Calculated properties

1. (111) face of germanium capped with hydrogen atoms, neutral C atom on Ge's site, lateral cell area of 1.25 nm²: RPBE//r2SCAN+rVV10 (remark: r2SCAN+rVV10 missed its lab check) segregation energy from the eighth atomic layer to the top atomic layer (negative if favourable) -1.32 eV, segregation energy from the eighth atomic layer to the second atomic layer (negative if favourable) -0.51 eV, segregation energy from the eighth atomic layer to the third atomic layer (negative if favourable) -0.26 eV, segregation energy from the eighth atomic layer to the fourth atomic layer (negative if favourable) -0.05 eV
2. (111) face of germanium capped with hydrogen atoms, neutral Ga atom on Ge's site, lateral cell area of 1.25 nm²: rev-vdW-DF2//r2SCAN+rVV10 (remark: r2SCAN+rVV10 missed its lab check) segregation energy from the eighth atomic layer to the top atomic layer (negative if favourable) 0.19 eV, segregation energy from the eighth atomic layer to the second atomic layer (negative if favourable) 0.09 eV, segregation energy from the eighth atomic layer to the third atomic layer (negative if favourable) 0.03 eV, segregation energy from the eighth atomic layer to the fourth atomic layer (negative if favourable) 0.02 eV, segregation energy from the eighth atomic layer to the top atomic layer, with that site's H gone to the gas as ½ H2 (negative if favourable) 0.36 eV
3. (111) face of silicon capped with hydrogen atoms, neutral Ga atom on Si's site, lateral cell area of 1.15 nm²: RPBE//r2SCAN+rVV10 (remark: r2SCAN+rVV10 missed its lab check) segregation energy from the eighth atomic layer to the top atomic layer (negative if favourable) 0.22 eV, segregation energy from the eighth atomic layer to the second atomic layer (negative if favourable) 0.11 eV, segregation energy from the eighth atomic layer to the third atomic layer (negative if favourable) -0.02 eV, segregation energy from the eighth atomic layer to the fourth atomic layer (negative if favourable) 0.01 eV, segregation energy from the eighth atomic layer to the top atomic layer, with that site's H gone to the gas as ½ H2 (negative if favourable) 0.00 eV
4. H-covered Si(111), neutral P atom on Si's site, 1.15 nm² cell: rev-vdW-DF2//r2SCAN+rVV10 (remark: r2SCAN+rVV10 missed its lab check) segregation energy from the eighth atomic layer to the top atomic layer (negative if favourable) 0.18 eV, segregation energy from the eighth atomic layer to the second atomic layer (negative if favourable) -0.02 eV, segregation energy from the eighth atomic layer to the third atomic layer (negative if favourable) 0.02 eV, segregation energy from the eighth atomic layer to the fourth atomic layer (negative if favourable) 0.02 eV, segregation energy from the eighth atomic layer to the top atomic layer, with that site's H gone to the gas as ½ H2 (negative if favourable) -0.53 eV
5. H-covered Si(111), neutral In atom on Si's site, 1.15 nm² cell: RPBE//r2SCAN+rVV10 (remark: r2SCAN+rVV10 missed its lab check) segregation energy from the eighth atomic layer to the top atomic layer (negative if favourable) 0.00 eV, segregation energy from the eighth atomic layer to the second atomic layer (negative if favourable) -0.03 eV, segregation energy from the eighth atomic layer to the third atomic layer (negative if favourable) -0.17 eV, segregation energy from the eighth atomic layer to the fourth atomic layer (negative if favourable) -0.03 eV, segregation energy from the eighth atomic layer to the top atomic layer, with that site's H gone to the gas as ½ H2 (negative if favourable) -0.10 eV
6. (111) face of silicon capped with hydrogen atoms, neutral Ge atom on Si's site, lateral cell area of 1.15 nm²: rev-vdW-DF2//r2SCAN+rVV10 (remark: r2SCAN+rVV10 missed its lab check) segregation energy from the eighth atomic layer to the top atomic layer (negative if favourable) 0.11 eV, segregation energy from the eighth atomic layer to the second atomic layer (negative if favourable) 0.00 eV, segregation energy from the eighth atomic layer to the third atomic layer (negative if favourable) 0.00 eV, segregation energy from the eighth atomic layer to the fourth atomic layer (negative if favourable) 0.00 eV
7. (111) face of germanium capped with hydrogen atoms, neutral Sn atom on Ge's site, lateral cell area of 1.25 nm²: RPBE//r2SCAN+rVV10 (remark: r2SCAN+rVV10 missed its lab check) segregation energy from the eighth atomic layer to the top atomic layer (negative if favourable) 0.08 eV, segregation energy from the eighth atomic layer to the second atomic layer (negative if favourable) -0.02 eV, segregation energy from the eighth atomic layer to the third atomic layer (negative if favourable) -0.04 eV, segregation energy from the eighth atomic layer to the fourth atomic layer (negative if favourable) -0.01 eV
8. H-covered diamond(111), neutral Sn atom on C's site, lateral cell size 0.88 nm²: HSE06-D3(BJ)//r2SCAN+rVV10 (remark: r2SCAN+rVV10 missed its lab check; includes a rearrangement of the surface) segregation energy from the eighth atomic layer to the top atomic layer (negative if favourable) -6.45 eV, segregation energy from the eighth atomic layer to the second atomic layer (negative if favourable) -4.16 eV, segregation energy from the eighth atomic layer to the third atomic layer (negative if favourable) -1.73 eV, segregation energy from the eighth atomic layer to the fourth atomic layer (negative if favourable) -0.30 eV